DFT results

Within r²SCAN, NdTmSiO5 (space group #14) is found to have a formation energy of -3.59 eV per atom.